Calculated properties

r²SCAN run on InAlNSb (11-20) in P3m1, trigonal, 7.8 Å thin film (remark: doubtful: it includes the strain energy of another functional's geometry) finished: specific surface energy = 0.2 J/m2
GGA-PBEsol run on AuCu3-type YSn3 in Pm-3m, (111) surface, 8.1 Å film finished: specific surface energy = 0.5 J/m2
PBEsol+D3(BJ) run on LiZn3 in P63/mmc, (0001) surface, 4.3 Å film (remark: doubtful: it includes the strain energy of another functional's geometry) finished: specific surface energy = 1.4 J/m2
PET-OMat-S (machine-learned potential) run on Ge3C (11-20) in P3m1, trigonal, 5.3 Å thin film finished: specific surface energy = 0.5 J/m2
r²SCAN run on TaWN2 (010) in Cm, monoclinic, 7.6 Å thin film (remark: doubtful: it includes the strain energy of another functional's geometry) finished: specific surface energy = 1.4 J/m2
PET-OMat-S (machine-learned potential) run on CuZnS4 (001) in P2_1/c, monoclinic, 5.9 Å thin film finished: specific surface energy = 0.1 J/m2
GGA-PBE run on CoAuAs2S2 in P21, (100) surface, 17.6 Å film finished: specific surface energy = 0.4 J/m2
r²SCAN+SOC run on WC-type NbN (11-20), 5.9 Å thin film (remark: doubtful: it includes the strain energy of another functional's geometry) finished: specific surface energy = 3.1 J/m2
PBE+D3(BJ) run on NaTl (110) in Pm-3m, cubic, 10.9 Å thin film (remark: doubtful: it includes the strain energy of another functional's geometry) finished: specific surface energy = 0.5 J/m2
SevenNet-l3i5 (machine-learned potential) run on TiIrO4 (010) in Cmmm, orthorhombic, 9.8 Å thin film finished: specific surface energy = 0.8 J/m2
GGA-PBEsol run on MgTa2O6 in P42/mnm, (001) surface, 18.4 Å film finished: specific surface energy = 2.2 J/m2
r²SCAN+D4 run on corundum-type In2O3 (0001), 9.7 Å thin film finished: specific surface energy = 1.5 J/m2
r²SCAN run on TiNiSi2 (100) in Pmn2_1, orthorhombic, 3.8 Å thin film (remark: doubtful: it includes the strain energy of another functional's geometry) finished: specific surface energy = 1.6 J/m2
CHGNet 0.3.0 (machine-learned potential) run on In3P2Sb (100) in Imm2, orthorhombic, 8.6 Å thin film finished: specific surface energy = 0.2 J/m2
PBEsol+D3 run on Cu3Sn (0001) in P6_3/mmc, hexagonal, 10.8 Å thin film (remark: doubtful: it includes the strain energy of another functional's geometry) finished: specific surface energy = 1.8 J/m2
PW91 run on Cd2AsCl (11-20) in P3m1, trigonal, 9.0 Å thin film (remark: doubtful: it includes the strain energy of another functional's geometry) finished: specific surface energy = 0.1 J/m2
GGA-PBEsol run on GaAl2P3 (11-20) in P3m1, trigonal, 9.7 Å thin film finished: specific surface energy = 1.0 J/m2
GGA-PBE run on Mg2AsI (11-20) in R3m, rhombohedral, 11.2 Å thin film finished: specific surface energy = 0.3 J/m2
PET-OMat-S (machine-learned potential) run on TaAs (100) in I4_1md, tetragonal, 5.2 Å thin film finished: specific surface energy = 2.2 J/m2
GGA-PBEsol run on CoPtSi2 (001) in P2_1, monoclinic, 14.1 Å thin film finished: specific surface energy = 1.3 J/m2
CHGNet 0.3.0 (machine-learned potential) run on C14 Laves phase KAu2 in P63/mmc, (10-10) surface, 5.0 Å film finished: specific surface energy = 0.1 J/m2
PET-OMat-S (machine-learned potential) run on BaNiS2 (100) in P4/nmm, tetragonal, 6.5 Å thin film finished: specific surface energy = 0.6 J/m2
GGA-PBEsol run on PdNi2 (11-20) in P-3m1, trigonal, 6.5 Å thin film finished: specific surface energy = 2.2 J/m2
optB88-vdW run on Cu2CdSnO4 (010) in C2/m, monoclinic, 6.5 Å thin film (remark: doubtful: it includes the strain energy of another functional's geometry) finished: specific surface energy = 1.0 J/m2
bond-order (force field) run on hexagonal CdTe (11-20), 11.7 Å thin film finished: specific surface energy = 0.6 J/m2
GGA-PBE run on SrSi2 (001) in P4_332, cubic, 6.5 Å thin film (remark: doubtful: it includes the strain energy of another functional's geometry) finished: specific surface energy = 0.8 J/m2
GGA-PBE run on δ′-LiAl3 (111), 9.3 Å thin film (remark: doubtful: it includes the strain energy of another functional's geometry) finished: specific surface energy = 0.8 J/m2
r²SCAN run on vacancy-ordered double perovskite Cs2PtBr6 (110) in Fm-3m, cubic, 7.5 Å thin film finished: specific surface energy = 0.1 J/m2
RPBE run on LaPd2As2 (100) in I4/mmm, tetragonal, 6.4 Å thin film (remark: doubtful: it includes the strain energy of another functional's geometry) finished: specific surface energy = 0.8 J/m2
PET-OMat-S (machine-learned potential) run on NaBiS2 (11-20) in R-3m, rhombohedral, 4.1 Å thin film finished: specific surface energy = 0.2 J/m2
LDA run on Ni2AuAg (010) in C2/m, monoclinic, 5.5 Å thin film (remark: doubtful: it includes the strain energy of another functional's geometry) finished: specific surface energy = 1.9 J/m2
PET-OMAD-S (machine-learned potential) run on Hf2N2S (11-20) in P6_3/mmc, hexagonal, 3.6 Å thin film finished: specific surface energy = 1.5 J/m2